When Mn2La2BaO7 (space group Cmcm) is calculated with r2SCAN, the total magnetic moment per atom is 0.67 μB per atom.
When Ni5Ir (space group C2/m) (uniaxial strain ε = -1.6% along [001]) is calculated with r2SCAN, the total magnetic moment per atom is 0.78 μB per atom.
We ran PBEsol on V5CrFe4 (space group P4/mmm) (remark: doubtful: the run may have ended in a false, metastable or unconverged electronic or spin state) and found that its total magnetic moment per atom is 0.15 μB per atom.
We ran r2SCAN+D3(BJ) on C32H22CuN8O4S4 (space group P1) and found that its total magnetic moment per atom is 0.01 μB per atom.
When AlCu6Ti5 (space group Immm) is calculated with r2SCAN, the total magnetic moment per atom is 0.38 μB per atom.
We ran r2SCAN+rVV10 on Pt3Pd3V2 (space group Fmmm) and found that its total magnetic moment per atom is 0.33 μB per atom.
When VPtS4 (space group Cm) (spins up-up-down) is calculated with HSE06+D3(BJ), the total magnetic moment per atom is 0.06 μB per atom.
We ran HSE06 on MnLaSbO6 (space group P312) ((0001)-plane biaxial strain: +2%, cell clamped out of plane) and found that its total magnetic moment per atom is 0.33 μB per atom.
When VK2Cl5Br (space group I4mm) is calculated with r2SCAN, the total magnetic moment per atom is 0.11 μB per atom.
When Hf3CrMn2Si6 (space group Immm) is calculated with PBE, the total magnetic moment per atom is 0.00 μB per atom.
In the lab, Co (hexagonal, P63/mmc) shows a saturation moment per atom of 1.715 μB (near 0 K). We ran PBEsol on cobalt metal (space group R-3m) and found that its total magnetic moment per atom is 1.59 μB per atom.
We ran HSE06 on MnRaSO6 (space group P312) (under an applied pressure of 6 GPa) and found that its total magnetic moment per atom is 0.33 μB per atom.
When VNiO4 (space group C2/m) (uniaxial strain ε = +1.5% along [010]) is calculated with PBEsol, the total magnetic moment per atom is 0.07 μB per atom.
We ran r2SCAN on Ni2Fe3Mo5 (space group Cm) (under an applied pressure of 10 GPa) and found that its total magnetic moment per atom is 0.79 μB per atom.
We ran r2SCAN on Ni3PtPd3Mn (space group P-4m2) (remark: doubtful) and found that its total magnetic moment per atom is 0.91 μB per atom.
When Sr3Fe3Si2SbO14 (space group P321) (spins parallel) is calculated with HSE06, the total magnetic moment per atom is 0.65 μB per atom.
When Ti2MoNbO8 (space group C222) is calculated with PBEsol, the total magnetic moment per atom is 0.21 μB per atom.
We ran HSE06 on Au5Mn2Si (space group Pbam) and found that its total magnetic moment per atom is 1.16 μB per atom.
When LaFeO3 (orthorhombic perovskite, Pnma) is measured, the saturation moment per atom is 0.0088 μB (single crystal, in a saturating field, weak ferromagnetic moment of canted antiferromagnet, bulk). We ran r2SCAN+rVV10 on lanthanum iron oxide (space group P4mm) and found that its total magnetic moment per atom is 0.00 μB per atom.
Measurements on unstrained AlFeCo2 (Fm-3m) find a saturation moment per atom of 1.38 μB (at 4.2 or 5 K). We ran TM on AlFeCo2 (space group Fm-3m) ((110) in-plane biaxial strain of +2.4%) and found that its total magnetic moment per atom is 1.25 μB per atom.
When Ga3Pd2Gd (space group P6/mmm) is calculated with HSE06, the total magnetic moment per atom is 1.19 μB per atom.
We ran PBEsol on Pd2Pt3Co2 (space group C2/m) (ferromagnetic) and found that its total magnetic moment per atom is 0.79 μB per atom.
When Co3FeSc4 (space group P4/mmm) is calculated with rMS-RPBEl, the total magnetic moment per atom is 0.06 μB per atom.
We ran HSE06 on HgFeCd2Te4 (space group Pmm2) (uniaxial strain ε = +2.25% along [010]) and found that its total magnetic moment per atom is 0.00 μB per atom.